Simulation summary

HSE06 run on GeZrBi2Br2, two-dimensional crystal, on the lattice of HfZrBi2Br2 finished: theoretical energy gap = 0.00 eV
PET-OMat-S (machine-learned potential) run on MgMnTi2O6 (space group R3) finished: average volume per atom = 10.9 A^3/atom
PBE+U run on ZrCoKF7 (space group #63) finished: magnetic moment = 0.30 μ_B/atom
PBE run on Fe3Mn (space group #12) (remark: doubtful) finished: ΔHf = 0.09 eV/atom